Calculated properties

Q: What does PBE give for ordered PtCd0.5Zn0.5 [P4/mmm]?
A: The density of electronic states g(E) within roughly 0.2 eV on either side of the Fermi level is 0.238 states/eV per atom and the Fermi-surface average of v_F is 10.28 10⁵ m/s.

Task: estimate the PBEsol+D3 result for ordered GaSe0.25S0.75 [P3m1] (+1.5% biaxial strain in the (0001) plane, other dimensions held).
Answer: computed energy band gap 1.04 eV

Task: estimate the r²SCAN result for Ba3TaTi2O9 [P4/mmm] (at 9 GPa).
Answer: unit-cell edge length a 3.977 angstrom, length of lattice vector c 11.95 angstrom, D_calc 7.318 g/cm^3, nearest-neighbor distance averaged over all atoms 2.129 angstrom, shortest bond length from Ta to its first coordination sphere 1.977 angstrom and distance from tantalum to the furthest atom in its first coordination sphere 1.989 angstrom

Q: What does PBE give for a sheet of InBiPBr?
A: The softest optical mode frequency at q = 0 (negative if unstable) is 51.07 cm-1.

Q: What does AM05 give for ZrCo3B2 [P6/mmm] (on the lattice of GdCo3B2)?
A: The density of electronic states g(E) within roughly 0.2 eV on either side of the Fermi level is 0.563 states/eV per atom and the largest on-site spin moment is 0.000 Bohr magnetons.

Task: estimate the MACE-MPA-0 (machine-learned potential) result for FeCo2Mn2 [I4/mmm].
Answer: elastic stiffness coefficient c44 128.0 GPa, Poisson's ratio (Hill) 0.255, speed of sound (longitudinal, polycrystalline) 5.635 km/s, v_t (polycrystal) 3.233 km/s and elastic Debye temperature θ_D 482.9 K

Q: What does PET-OMAD-S (machine-learned potential) give for ordered Ge0.5Si0.5O2 [C2]?
A: The mean atomic volume is 15.7 Å3/atom.

Task: estimate the PBEsol result for Sc2LaAlO6 [R3].
Answer: mean atomic volume 11.4 Å3/atom